Simulation summary

We ran WC on a freestanding sheet of Te4TiW and found that its work function φ is 5.01 eV.
We ran DFT (PBE) on C3Nb4 (11-20) [R3m] (6.2 Å film) (remark: doubtful: it includes the strain energy of another functional's geometry) and found that its surface energy is 3.08 J/m^2.
When a neutral zinc vacancy (site 4 of 6) in MgO4Zn3 [P3m1] (48-atom cell, from the pure elements) is calculated with DFT (PBEsol), the E_f is 5.50 eV.
We ran r2SCAN meta-GGA on antimony at the tin position (next to 5 S and 1 Se) in a sheet of S7SeSn3Ti (16.7% Sb) and found that its calculated largest eigenvalue gap in the neighborhood of the Fermi level is 0.474 eV and its calculated energy gap between occupied and unoccupied states is 0.000 eV.
When SnGeC2 [P21/m] is calculated with RPBE (remark: doubtful: it includes the strain energy of another functional's geometry), the enthalpy of mixing ΔH_mix from the R-3m end members GeC and SnC is 38.74 meV per atom.
When Cd2HgS2Se (11-20) [P3m1] (4.3 Å film) is calculated with HSE06@PBE, the calculated direct band gap is 2.517 eV.
We ran HSE06@PBE on Cd3SeTe2 (010) [Imm2] (20.2 Å film) and found that its E_vac − E_VBM is 5.73 eV.
When MgHfO3 [I4/mcm] is calculated with DFT (PBEsol), the electron band mass is 0.32 mₑ.
We ran PET-MAD-S 1.6 (machine-learned potential) on AsSbSiZn [R3m] and found that its formation energy per atom is -0.14 eV per atom.
We ran PBE+D3(BJ) on a sheet of GaAsP2 [Cm] (1 layer) (remark: doubtful) and found that its E_vac − E_VBM is 5.45 eV.
We ran DFT-LDA on a freestanding sheet of In2STe and found that its E_vac − E_VBM is 5.25 eV.
We ran DFT (PBE) on the (11-20) surface of InGaAsSb [P3m1] (6.6 Å film) and found that its E_vac − E_VBM is 4.90 eV.
When Au (001) [Fm-3m] (6.2 Å film) is calculated with DFT (PBEsol), the surface energy is 1.20 J/m^2. Experiment gives Au (fcc, Fm-3m) a mean surface energy of 1.4 J/m².
When O3TlV (010) [Pbcm] (16.4 Å film) is calculated with r²SCANh, the calculated direct band gap is 3.690 eV.
When GeLaPt (110) [I41md] (4.6 Å film) is calculated with DFT (PBEsol), the mean density of states in a window of roughly ±0.2 eV centred on EF is 0.578 states/eV per atom.
When HfNi2Sn2Ti (110) [Pmn21] (7.6 Å film) is calculated with WC, the calculated bandgap energy is 0.00 eV.
We ran DFT (PBE) on the (100) surface of LaSi2TaO8 [I-4m2] (3.4 Å film) and found that its electron affinity (EA) is 5.00 eV.
When Be4S3Se [P-43m] is calculated with PET-OMAD-S (machine-learned potential), the formation energy per atom is -1.03 eV per atom.
When the neutral oxygen self-interstitial in beta-NOTa (24-atom cell) is calculated with HSE06@PBE, the calculated largest eigenvalue gap in the neighborhood of the Fermi level is 3.021 eV and the calculated energy gap between occupied and unoccupied states is 3.021 eV. Experimentally, undoped NOTa (P21/c) has a band gap of 2.4 eV.
We ran r2SCAN meta-GGA on a freestanding sheet of Se6Sn2Ti [C2/m] (1 layer) and found that its electron affinity (EA) is 5.78 eV.
When PdSSe [P21/c] is calculated with MACE-MPA-0 (machine-learned potential) (remark: doubtful: it relaxed to a cell whose proportions differ from the given one's by over 8%), the Hill shear modulus is 19.20 GPa, the Hill-averaged Young's modulus is 47.79 GPa, the Poisson's ratio (Voigt–Reuss–Hill average) is 0.245, the longitudinal sound velocity vl (polycrystalline) is 3.322 km s⁻¹, the polycrystalline transverse sound velocity is 1.932 km s⁻¹ and the Debye characteristic temperature from elastic data is 223.1 K.
When TiSi2-type Ge2Ti (100) (5.0 Å film) is calculated with DFT (PBE) (remark: doubtful: it includes the strain energy of another functional's geometry), the surface energy is 1.40 J/m^2.
We ran PBE+D4 on a sheet of InGaSeS (remark: doubtful: it includes the strain energy of another functional's geometry) and found that its mixing energy relative to isostructural InGaS2 and InGaSe2 sheets is 2.361 meV per atom.
We ran PBE+D3(BJ) on phosphorus at the selenium position (next to 3 W) in Se4TaW [P-6m2] (1 in 16) (remark: doubtful) and found that its mean density of states in a window of roughly ±0.4 eV centred on EF is 0.469 states/eV per atom.